First-principles data

- zinc-blende GaP (F-43m), Mg on Ga's site next to a vacancy of P, charge -1, spin 1/2, about Cs symmetry, nucleus: Ga with 4 P at 2.35 to 2.36 Å, 3.95 Å from the atom with the most spin, mean of 2 alike: PBEsol on HSE06 geometries (remark: the isotropic part lacks core polarization) gallium-69 contact hyperfine constant 129 MHz, dipolar hyperfine coupling T(⁶⁹Ga) (A∥ = A_iso + 2T) 5.63 MHz
- lutetium monosilicide (LuSi) (No. 63), vacancy–C complex (V(Lu)–C(i)), in a hole beside the vacant site: r2SCAN + defect scattering theory (remark: not checked against measurements; probably only metastable against splitting into two defects) isotropic average of the dilute-limit defect resistivity per at.% 79.0 μΩ cm per at.%, a-axis residual resistivity per atomic percent in the dilute limit 133 μΩ cm per at.%, b-axis residual resistivity per atomic percent in the dilute limit 85.5 μΩ cm per at.%, Δρ_0,c per at.% in the dilute limit 18.9 μΩ cm per at.%
- shorted capacitor of tetragonal (P4mm) BaTiO3 (001) on SrO-ended SrRuO3(001) and under Pt(001), 17 cation planes with TiO2 terminal layers, cubic perovskite SrRuO3 plus fcc Pt taking the film's in-plane lattice constant, abrupt single-domain, negative polarization bound charge at the top interface: r2SCAN+rVV10 (remark: not checked against measurements; a band edge is near the Fermi level in r2SCAN+rVV10, so carriers may spill into the film) mid-film out-of-plane polarization as a fraction of the bulk value 95 %
- Si in-diffusion at the N-terminated ε-TaN(10-11) surface, areal density 1.2 Si nm⁻², inward hop from the lowest-energy on-surface site to the lowest-energy site between 2.15 and 4.3 Å deep: BEEF-vdW on rescaled rev-vdW-DF2 geometries (remark: not checked against measurements; the saddle leads to a state with a displaced host atom) ZPE-uncorrected overall barrier 8.23 eV